DFT (PBEsol) predicts that tetragonal FeRh2Al3 (space group P4/mmm, tetragonal) has an energy of formation of -0.86 eV per atom. HSE06 hybrid DFT predicts that tetragonal SrAgGe3 (space group I4mm, tetragonal) has an energy of formation of -0.25 eV per atom.